DFT results

transition-state theory on rev-vdW-DF2//r²SCAN+rVV10 predicts that the reaction OH* + BuCCH → C6H9* + H2O (BuCCH = 1-hexyne) on amorphous SiO<sub>2</sub> with a methylated surface, used as a model of SiOCH, having 2.8 Si-CH<sub>3</sub> and 1.4 OH per square nanometer (in-plane cell area 1.45 nm², pressure of the gas 10 Pa) (remark: this method missed its lab check on sticking probabilities; one patch of a glass that a learned potential made; the slab may have a lower form; with estimated vibrations) has a lg(r<sub>net</sub> / s⁻¹) per site, competing pathways excluded, T = 150 °C of -18.6, a lg(r<sub>net</sub> / s⁻¹) per site, competing pathways excluded, T = 250 °C of -15.3, a lg(r<sub>net</sub> / s⁻¹) per site, competing pathways excluded, T = 350 °C of -13.0 and a lg(r<sub>net</sub> / s⁻¹) per site, competing pathways excluded, T = 450 °C of -11.3.
transition-state theory on HSE06-D3(BJ)//r²SCAN+rVV10 predicts that the reaction N-H* + hexyne → N-(hexyne·H)* (hexyne = 3-hexyne) on β-Si<sub>3</sub>N<sub>4</sub>(0001) with 6.0 × 10¹⁴ cm⁻² OH and 6.0 × 10¹⁴ cm⁻² NH (in-plane cell area 1.50 nm², pressure of the gas 10 Pa) (remark: r2SCAN+rVV10 missed its lab check on sticking probabilities; a higher saddle may lie on the way; an unconfirmed saddle; the slab has a lower form; with estimated vibrations) has a lg(r<sub>net</sub> / s⁻¹) per site, competing pathways excluded, T = 150 °C of -37.1, a lg(r<sub>net</sub> / s⁻¹) per site, competing pathways excluded, T = 250 °C of -30.0, a lg(r<sub>net</sub> / s⁻¹) per site, competing pathways excluded, T = 350 °C of -25.2 and a lg(r<sub>net</sub> / s⁻¹) per site, competing pathways excluded, T = 450 °C of -21.7.